Within rev-vdW-DF2, the band of the bend of OH bonded to two Hf (the 3rd highest in wavenumber of 5 such; one mode per cell) at the reacting site before the step O-HfCl3* + H2O → O-HfCl2(OH)* + HCl (earlier: HfCl4 binds at O-H and loses Cl as HCl) on a-HfO₂ (6.7 OH/nm²) (in-plane cell area of 1.2 nm²) (remark: such values missed their lab check in r2SCAN+rVV10; one small patch, and a learned potential made the glass) is found to have a harmonic wavenumber of 863 cm-1.
The band of the skeletal bend at CH bonded to two C and Ru (mixed with the antisymmetric Ru-C stretch of CH bonded to two C and Ru; the lower in wavenumber of 2 such; one mode per cell) at the reacting site after the step Si-H* + Ru(EtCp)(dmpd) → Si-Ru(EtCp)* + Hdmpd (dmpd = 2,4-dimethylpentadienyl) on H-terminated Si(100)-(2×1) (one H per dimer atom) (in-plane cell area of 1.2 nm²) was studied in DFT (PBEsol) (remark: the product may have lower forms), where its harmonic wavenumber equals 558 cm-1.
Be_Ga-F_N in alpha-gallium nitride (charge +1, Cs symmetry, local vibrational mode: the 3rd highest of 5, in a phonon gap) was studied in RPBE at r²SCAN's lattice (remark: its lab check passed, but had no case like this), where its harmonic wavenumber equals 456 cm-1.
Ge_Al-Si_Al in sapphire (aluminum oxide) (charge -2, C3 symmetry, local vibrational mode: the 2nd highest of 2) was studied in DFT (r2SCAN) (remark: its lab check passed, but had no case like this; may lie within the host's longitudinal optical band), where its harmonic wavenumber equals 908 cm-1 and its harmonic wavenumber (³⁰Si in place of ²⁸Si at the defect's Si) equals 905 cm-1.
P on Si's site next to Ti on Si's site in 4H-SiC [P63mc] (4H polytype, charge 0, C1 symmetry, local vibrational mode: the only one, mostly of atoms other than the defect's P, in a phonon gap) was studied in RPBE at r²SCAN's lattice (remark: its lab check passed, but had no case like this), where its harmonic wavenumber equals 667 cm-1.
Within rev-vdW-DF2, the band of the antisymmetric C-H stretch of CH3 bonded to C (2 modes per cell) at the reacting site after the step Ru(EtCp)2 → C14H17Ru* + H* (Ru(EtCp)2 dissociates at a C-H bond of an ethyl's CH3) on bare Ir(111) (1.0 nm² cell) (remark: such values missed their lab check in r2SCAN+rVV10; the product may have lower forms) is found to have a harmonic wavenumber (intensity-weighted mean) of 2988 cm-1.
Within r²SCAN+rVV10, the band of the C-H stretch of CH2 bonded to C and two Ru (the lower in wavenumber of 2 such; 2 modes per cell) at the reacting site after the step Et* → CH2=CH2* + H* (earlier: Et is adsorbed alone) on bare Ru(0001) (1.0 nm² cell) (remark: such values missed their lab check in r2SCAN+rVV10; the product may have lower forms) is found to have a harmonic wavenumber (intensity-weighted mean) of 2495 cm-1, an anharmonic wavenumber (Morse estimate) of 2363 cm-1 and a harmonic wavenumber with D in place of H of 1832 cm-1.
Within r²SCAN+rVV10, the band of the C-C stretch of CH3 bonded to C (the 3rd highest in wavenumber of 3 such; 2 modes per cell) at the reacting site after the step N-H* + Mo(NtBu)2(NMe2)2 → N-Mo(NtBu)2(NMe2)* + HNMe2 on β-Si₃N₄(0001) (NH₂: 6.0 nm⁻², NH: 6.0 nm⁻²) (in-plane cell area of 1.5 nm²) (remark: such values missed their lab check in r2SCAN+rVV10; the product may have lower forms) is found to have a harmonic wavenumber (intensity-weighted mean) of 813 cm-1 and a harmonic wavenumber with D in place of H of 703 cm-1.
Within rev-vdW-DF2, the band of the Si-O stretch of OH bonded to Si (2 modes per cell) at the reacting site after the step O-HfBr3* + NH3 → O-HfBr2(NH2)* + HBr (earlier: HfBr4 binds at O-H and loses Br as HBr) on α-cristobalite SiO2(101) with 4.9 single silanols per nm² (1.6 nm² cell) (remark: such values missed their lab check in r2SCAN+rVV10; the product may have lower forms) is found to have a harmonic wavenumber (intensity-weighted mean) of 942 cm-1.
Within rev-vdW-DF2, the band of the antisymmetric C-H stretch of CH2 bonded to C and O (3 modes per cell) at the reacting site after the step O-H* + Si(OEt)4 → O-Si(OEt)3* + EtOH on amorphous InGaZnO4 with 6.9 OH per nm² (1.2 nm² cell) (remark: such values missed their lab check in r2SCAN+rVV10; one small patch, and a learned potential made the glass; the product may have lower forms) is found to have a harmonic wavenumber (intensity-weighted mean) of 2961 cm-1.
Be_In-Sn_In in cubic indium phosphide [F4̄3m] (charge 0, Cs symmetry, local vibrational mode: the 5th highest of 6, in a phonon gap) was studied in DFT (r2SCAN) (remark: its lab check passed, but had no case like this), where its harmonic wavenumber equals 244 cm-1.
Within DFT (PBEsol), the band of the symmetric C-H stretch of CH3 bonded to Si (3 modes per cell) at the reacting site after the step O-H* + SiMe3(NMe2) → O-SiMe3* + HNMe2 on GaAs(110), with one OH on each top Ga and one H on each top As (1.4 nm² cell) (remark: the product may have lower forms) is found to have a harmonic wavenumber (intensity-weighted mean) of 2931 cm-1.